First-principles data

Q: What does MACE-MPA-0+D3(BJ) (machine-learned potential) give for LiO4I [I41/a] (remark: doubtful: it relaxed to a cell whose proportions differ from the given one's by over 8%)?
A: The lowest optical phonon at the zone centre (negative if imaginary) is 85.97 cm⁻¹.

Q: What does SevenNet-0 (machine-learned potential) give for zinc orthosilicate [Pbam, orthorhombic]?
A: The lowest optical phonon at the zone centre (negative if imaginary) is 47.64 cm⁻¹.

Task: estimate the DFT (PBE) result for CoNiGeSi [Pmm2, orthorhombic].
Answer: lowest optical phonon at the zone centre (negative if imaginary) 146.5 cm⁻¹

Task: estimate the SevenNet-0 (machine-learned potential) result for InCu3O2 [R-3m, rhombohedral] (remark: doubtful: it relaxed to a cell whose proportions differ from the given one's by over 8%).
Answer: lowest optical phonon at the zone centre (negative if imaginary) 81.20 cm⁻¹